Calculated properties

[DFT-r2SCAN] Ni-Li-Cu compound Ni₇Li₄Cu [Pm, monoclinic]: mean distance from Cu to its 12 nearest neighbours = 2.530 Å, mean distance from Li to its 12 nearest neighbours = 2.543 Å
[DFT-r2SCAN] manganese copper germanide Mn₅CuGe₂ [Amm2, orthorhombic]: mean distance from Cu to its 12 nearest neighbours = 2.653 Å
[DFT-r2SCAN] Au-Cu compound Au₃Cu₈ [C2/m, monoclinic]: mean distance from Cu to its 12 nearest neighbours = 2.651 Å
[DFT-PBEsol] Co2CuPtNi3 [P-1]: mean distance from Cu to its 12 nearest neighbours = 2.510 Å
[DFT-r2SCAN] Ca-Zn-Cu-Al compound Ca₄ZnCu₅Al₂ [Amm2, orthorhombic]: mean distance from Cu to its 12 nearest neighbours = 2.919 Å
[DFT-r2SCAN] Pt-Cu-Ag compound PtCu₂Ag₃ [Cm, monoclinic]: mean distance from Cu to its 12 nearest neighbours = 2.724 Å, mean distance from Ag to its 12 nearest neighbours = 2.809 Å
[DFT-r2SCAN] Cu-Ni-Sn compound Cu₃Ni₃Sn₂ [Pm, monoclinic]: mean distance from Cu to its 12 nearest neighbours = 2.650 Å, mean distance from Ni to its 12 nearest neighbours = 2.651 Å
[DFT-r2SCAN] Ni-Cu-Ag-Al compound Ni₂CuAg₅Al₂ [Pm, monoclinic]: mean distance from Cu to its 12 nearest neighbours = 2.726 Å, mean distance from Ag to its 12 nearest neighbours = 2.799 Å
[DFT-r2SCAN] Ni-Ag-Cu compound NiAg₂Cu₄ [Cm, monoclinic]: mean distance from Cu to its 12 nearest neighbours = 2.638 Å
[DFT-PBEsol] Mn2Co3CuNi2 [Fmmm]: mean distance from Cu to its 12 nearest neighbours = 2.467 Å
[DFT-r2SCAN] Li-Cu-Ag-Zn compound LiCuAg₃Zn₄ [Imm2, orthorhombic]: mean distance from Cu to its 12 nearest neighbours = 2.738 Å
[DFT-r2SCAN] Y-Ti-Cu-Pd compound YTiCu₅Pd [Pmm2, orthorhombic]: mean distance from Cu to its 12 nearest neighbours = 2.770 Å